Calculated properties

[HSE06 on r2SCAN geometries] reduced-density amorphous InGaZnO4 (ρ = 4.75 g cm⁻³), Zn atom (bonded to 4 O at 1.92 to 2.04 Å), defect-free, quenched sample 1 (remark: such values missed their lab check; a learned potential made the glass): quadrupole coupling C_Q of ⁶⁷Zn = 23.5 MHz